Calculated properties

tetragonal Mg4CuGa in No. 97, under biaxial strain of -1.5% in the (100) plane by HSE03 → mean density of states in a window of roughly ±0.2 eV centred on E_F 0.370 states/eV per atom, average of the two in-plane principal stresses (tension taken as positive) -0.320 GPa
orthorhombic Ta2WMoAs4 in No. 38 by LAK → mean density of states in a window of roughly ±0.2 eV centred on E_F 0.375 states/eV per atom